DFT results

Mo adatom (single) on Mo(110), top layer Mo_3Pt in composition by r2SCAN+rVV10 (remark: the added element's arrangement is assumed) → distance to the nearest Mo atom (at the easiest hop's saddle) 2.20 Å, height above the clean surface's outermost atom (at the easiest hop's saddle) 1.78 Å, Bader charge (at the easiest hop's saddle) 0.20 e, magnitude of its Hirshfeld spin moment (at the easiest hop's saddle) 0.00 μB